## thermal ALD of Mo3Si on Si-terminated Mo3Si(110) from Mo((CH3)3CN)2(N(CH3)2)2, then SiH3Cl, doses: 10 Pa for 2 s then 100 Pa for 10 s, with 5 s purges
a mean-field microkinetic model on optB88-vdW//rev-vdW-DF2 (worse than guessing on published processes) results
remark: this model missed its lab check; growth from the precursor alone may be false; the model has no sink for the precursor's carbon, so any that stays limits growth; some by-products' volatility is assumed; saturation is unsure, as dense layers rebuild the surface; no growth of Mo3Si, with solid Si3N4 favoured; that may be false, as this functional puts deposition too far uphill
net Mo GPC at 100 °C: 0.00 atoms/nm²
net Si GPC at 100 °C: 0.00 atoms/nm²
net Mo GPC at 200 °C: 0.00 atoms/nm²
net Si GPC at 200 °C: 0.00 atoms/nm²